{"formula": "YAG (Y3Al5O12)", "sg": "Ia-3d", "case": "Co on Y's site", "xc": "DFT (r2SCAN)", "remark": "this charge state isn't settled", "distance from the Co atom to its nearest neighbour, O (charge +3) [Å]": 1.87, "displacement of the Co atom from the lattice site (charge +3) [Å]": 0.72, "distance from the Co atom to its nearest neighbour, O (charge +2) [Å]": 1.91, "displacement of the Co atom from the lattice site (charge +2) [Å]": 0.68, "distance from the Co atom to its nearest neighbour, O (charge +1) [Å]": 2.04, "displacement of the Co atom from the lattice site (charge +1) [Å]": 0.42}
{"formula": "α-cristobalite SiO₂(101) surface with 4.9 single silanol groups per nm²", "case": "band of the Si-O stretch of OH bonded to Si (mixed with the motion of the slab's own bonds; one mode per cell) at the reacting site before the step O-HfCl3* + H2S → O-HfCl2(SH)* + HCl (earlier: HfCl4 binds at O-H and loses Cl as HCl), slab model with a cell area of 1.6 nm²", "xc": "DFT (PBEsol)", "mean length of the stretching bonds [Å]": 1.628}
{"formula": "H-terminated Si(110) (apart from the reaction site)", "case": "band of the Si-H stretch of SiH bonded to three Si (2 modes per cell) at the reacting site after the step SiHCl3(g) → SiHCl2* + Cl* (at two bonded surface atoms (bare Ge and bare Ge)), slab model with a cell area of 1.3 nm²", "xc": "r²SCAN+rVV10", "remark": "not checked against measurements; the product may have lower forms", "infrared intensity (per cell, field normal to the surface) [km/mol]": 7.6}
{"formula": "indium-doped Si₃Ge (P-4m2) containing 1.9×10²⁰ cm⁻³ of substitutional In_Si (0.521% of that sublattice)", "case": "ordered-alloy crystal, periodically repeated neutral dopant, C2v site next to 2 Si and 2 Ge, fixed undoped r2SCAN cell", "xc": "DFT (r2SCAN)", "remark": "not checked against measurements; another form is close in energy, and other methods may prefer it", "lattice strain along c if the cell were freed [%]": 0.082, "lattice strain perpendicular to c if the cell were freed [%]": 0.069, "linear lattice strain per dopant density [Å³]": 3.88, "calculated change in the band gap from the dopants' lattice strain alone [eV]": 0.004}
{"formula": "a single Fe adatom on Au(111)", "xc": "transition-state theory on PBEsol with r²SCAN+rVV10's prefactor", "remark": "the same calculation in r2SCAN+rVV10 missed its lab check on barriers; only a scale, as the barrier is under 3 kT", "rate per path of hopping in the easiest direction (250 °C) [s⁻¹]": 2.2e+11, "rate per path of hopping in the easiest direction (400 °C) [s⁻¹]": 4e+11}
{"formula": "gas-phase dissociative ionization e⁻ + Y(EtCp) → Y + EtCp⁺ + 2 e⁻", "xc": "CCSD(T)//ωB97X-D3(BJ)", "remark": "not checked against measurements; a ground state's spin is unsure; an atom's spin-orbit lowering may be too small", "thermochemical threshold energy at 0 K [eV]": 12.24}
{"formula": "B-Nb2O5", "sg": "C2/c", "case": "Ba on Nb's site", "xc": "DD-RSH-CAM", "distance from the Ba atom to its nearest neighbour, O (charge -1) [Å]": 2.43, "displacement of the Ba atom from the lattice site (charge -1) [Å]": 0.55, "distance from the Ba atom to its nearest neighbour, O (charge -3) [Å]": 2.44, "displacement of the Ba atom from the lattice site (charge -3) [Å]": 0.48}
{"formula": "m-HfO₂", "case": "P_O, O site with CN = 3, charge q = +1, P off-site after optimization, akin to a close interstitial–vacancy pair, carrier scattering excluded, defect conc. 1E20/cm³, temperature 300 K, RTA solution", "xc": "HSE06 (partly with r²SCAN force constants) + T-matrix and Boltzmann transport", "remark": "the same calculation in r2SCAN missed its lab check on dopants that give free carriers; the defect's scattering is probably a little low; the host's anharmonic force constants fit less well than usual", "phonon frequency (below which 50% of the heat is carried) [THz]": 2.1, "phonon mean free path (below which 50% of the heat is carried) [nm]": 37}